{"compound": "monoclinic HfZrO4", "space_group": "Pc, monoclinic", "system": "H(i) defect, polar orthorhombic phase, Hf and Zr in alternate (001) planes, charge -1, C1 symmetry, local vibrational mode: the highest of 3", "method": "r2SCAN", "harmonic frequency shift on replacing the defect's hydrogen with deuterium [cm-1]": -446.7, "ratio of harmonic wavenumbers before and after replacing the H atom in the defect with deuterium": 1.400}